HSE run on SC16 gallium arsenide, bismuth substitutional on arsenic, 1/16 substitution finished: calculated E_LUMO − E_HOMO = 0.051 eV
GGA-PBEsol run on Ga7PSb6 [P1], neutral gallium-site vacancy (site 1 of 7), 28-atom supercell finished: calculated E_LUMO − E_HOMO = 0.000 eV
GGA-PBEsol run on wurtzite-stannite copper zinc germanium sulfide, bismuth substitutional on sulfur (site 1 of 3), 1/16 substitution (remark: doubtful: the moment doesn't fit the electron count, so bands are partly filled on this k-mesh) finished: calculated E_LUMO − E_HOMO = 0.000 eV
GGA-PBEsol run on SnSb2Te4 [R-3m], chromium substitutional on antimony, 1/8 substitution finished: calculated E_LUMO − E_HOMO = 0.087 eV
HSEsol run on Be3CdZn2Te6 (beryllium cadmium zinc telluride) [P3m1], bromine substitutional on tellurium (site 2 of 6), 1/24 substitution finished: calculated E_LUMO − E_HOMO = 0.000 eV
LDA run on SbSe2, Si substituting for Sb in a sheet, 1 in 12 finished: calculated E_LUMO − E_HOMO = 0.000 eV
HISS run on Ba2LaTaO6 (barium lanthanum tantalum oxide) [R-3], phosphorus substitutional on oxygen, 1/18 substitution finished: calculated E_LUMO − E_HOMO = 1.199 eV, total magnetic moment per cell = 1 μB, maximum site-projected spin moment = 0.550 μB
optB88-vdW run on tetragonal silicon disulfide [I-42d], niobium substitutional on silicon, 1/8 substitution finished: calculated E_LUMO − E_HOMO = 0.509 eV
sX-LDA run on Ga8P7As [P3m1], neutral phosphorus-site vacancy (site 6 of 7), 48-atom supercell finished: calculated E_LUMO − E_HOMO = 0.000 eV, total magnetic moment per cell = 1 μB, maximum site-projected spin moment = 0.120 μB
GFN1-xTB (tight binding) run on 6H-silicon carbide [P63mc], selenium substitutional on silicon (site 3 of 3), 1/24 substitution finished: calculated E_LUMO − E_HOMO = 0.831 eV
GGA-PBEsol run on Ga3AlSb4 (gallium aluminum antimonide) [Amm2], neutral aluminum-site vacancy, 32-atom supercell finished: calculated E_LUMO − E_HOMO = 0.000 eV
GGA-PBEsol run on GeCu2O4 [Fddd] finished: calculated E_LUMO − E_HOMO = 0.000 eV
WC run on BeCu2SnSe4 [I-4], Ga substituting for Sn, 1 in 4 finished: calculated E_LUMO − E_HOMO = 0.000 eV
GGA-PBEsol run on Mg3Ta6O11 (magnesium tantalum oxide) [P-3m1], bromine substitutional on oxygen (next to 4 Ta), 1/22 substitution finished: calculated E_LUMO − E_HOMO = 0.000 eV
PBE0 run on intermetallic Ba3Al2Sn3 [P21/m] finished: calculated E_LUMO − E_HOMO = 0.000 eV
PBEsol+SOC run on WO3 [Pm-3m], Ir substituting for W, 1 in 8 (remark: doubtful: the moment doesn't fit the electron count, so bands are partly filled on this k-mesh) finished: calculated E_LUMO − E_HOMO = 0.000 eV
LDA run on In4PAs2Sb [P-4m2] finished: calculated E_LUMO − E_HOMO = 0.000 eV
optPBE-vdW run on Ga4PAsSb2 [Amm2], neutral native gallium interstitial, 32-atom supercell finished: calculated E_LUMO − E_HOMO = 0.000 eV
r²SCAN run on In5As4Sb [Cm] finished: calculated E_LUMO − E_HOMO = 0.000 eV
r2SCAN+rVV10 run on YPt2B (yttrium platinum boride) [P3212] finished: calculated E_LUMO − E_HOMO = 0.000 eV
PBE0 run on Ba4CoTaO8 (barium cobalt tantalum oxide) [Cmmm] finished: calculated E_LUMO − E_HOMO = 3.570 eV, maximum site-projected spin moment = 3.118 μB
r²SCAN run on MnSe2O5 [C2/c], neutral Mn vacancy, 32-atom cell finished: calculated E_LUMO − E_HOMO = 0.633 eV
HSE run on intermetallic HfZrZn2 [P4/mmm], niobium substitutional on zirconium, 1/8 substitution finished: calculated E_LUMO − E_HOMO = 0.000 eV
GGA-PBEsol run on lead telluride [Cmcm], bismuth substitutional on tellurium, 1/16 substitution finished: calculated E_LUMO − E_HOMO = 0.000 eV